r2SCAN+rVV10 gives C7H6N2S3 (P2_1/c) a volume per atom of 11.6 Å³ per atom. r2SCAN predicts that CaAgSn2S4 (P2/m) has a plasma energy ħω_p of 2.73 eV, a root-mean-square Fermi velocity of 5.27 ×10⁵ m/s, a bulk resistivity × electron mean free path of 37.3 ×10⁻¹⁶ Ω m², a smallest principal plasma frequency of 2.42 eV, an ωp,max of 2.96 eV and a resistivity × MFP along the best axis of 33.6 ×10⁻¹⁶ Ω m². r2SCAN gives Y12Pd6Bi (Im-3) a total DOS at the Fermi energy calculated with SOC of 0.53 per eV per atom. r2SCAN predicts that Sc2NiZn3 (R-3m) has an elastic constant C11 of 177 GPa, an elastic constant C12 of 76.9 GPa, an elastic constant C13 of 62.9 GPa, an elastic constant C33 of 195 GPa, an elastic constant C44 of 65.3 GPa and an elastic constant C14 of 10.8 GPa. r2SCAN gives Ta4InAlC2 (P-6m2) a bare Drude plasma energy of 4.70 eV, a minimum principal-axis bare plasma energy ħω_p,min of 2.43 eV, a ħω of the lowest plasmon of 19.63 eV, a total solar absorptance of an opaque surface of 47 %, a luminous transmittance T_lum for a 10 nm thin film of 32 % and a hyperbolic window width of 0.06 eV. r2SCAN+rVV10 predicts that Sr2CaP4 (Fdd2) has a calculated E_gap of 1.07 eV. r2SCAN gives La3Pt4Zn7 (C2/m) a plasma energy ħω_p of 3.46 eV, a root-mean-square Fermi velocity of 4.16 ×10⁵ m/s, a bulk resistivity × electron mean free path of 18.5 ×10⁻¹⁶ Ω m², a smallest principal plasma frequency of 2.66 eV, an ωp,max of 4.45 eV and a resistivity × MFP along the best axis of 12.0 ×10⁻¹⁶ Ω m². r2SCAN predicts that SrAgZnSn2 (I-4m2) has a Vzz(Zn) of -2.42 ×10²¹ V/m², an asymmetry parameter η of the Zn EFG tensor of 0.00, a Zn NQCC (absolute value) of 7.14 MHz, a highest nuclear quadrupole resonance frequency of zinc of 2.14 MHz, a Vzz(Sn) of 8.04 ×10²¹ V/m² and an asymmetry parameter η of the Sn EFG tensor of 0.35. r2SCAN+rVV10 gives RaErAgTe3 (Cmcm) a formation energy per atom of -1.44 eV/atom. r2SCAN predicts that V10Si6C (P-31m) (remark: metallic, and in good metals electrons carry most of the heat) has a Pugh's ratio B/G of 1.46, a longitudinal elastic wave velocity (vl) of 8.65 km s⁻¹, a transverse speed of sound of 5.17 km s⁻¹, a vm of 5.72 km s⁻¹, a θ_Debye of 738 K and a minimum lattice contribution to the thermal conductivity of 2.0 W/m-K. r2SCAN+rVV10 gives La3AlC3 (Pmma) a R at λ = 450 nm of 35 %, a R at λ = 550 nm of 40 %, a R at λ = 633 nm of 47 % and a R at λ = 650 nm of 48 %. HSE06 gives Na3ScMo2O6 (C2/m) a calculated direct gap Eg^dir of 3.74 eV.